Q: What does r2SCAN meta-GGA give for the 9 O atoms (those within 4 Å of the defect) at interstitial H (charge -1; as H on metal; nearest metals Zn at 1.6 Å, Zn at 1.7 Å, Zn at 2.5 Å, Zn at 2.9 Å and Zn at 3.1 Å) in underdense amorphous InGaZnO4 of density 5.53 g/cm³ (remark: not checked against measurements; a learned potential made the glass; usually not the lowest form at this charge; includes a lasting rearrangement of the glass; without the cell's charged background, about 0.2 eV higher per unit of positive charge)?
A: The initial-state ⟨E_B(defect) − E_B(no defect)⟩ for the O 1s level of the same atoms is -0.14 eV.